Task: estimate the DFT (r2SCAN) result for CaAu<sub>6</sub>Zn<sub>6</sub> (No. 71).
Answer: density of states at the Fermi level with spin-orbit coupling 0.26 per eV per atom

Task: estimate the r2SCAN+U+rVV10 result for KTl3Mn2Cl9 (P-3m1).
Answer: density of states at the Fermi level with spin-orbit coupling 0.15 per eV per atom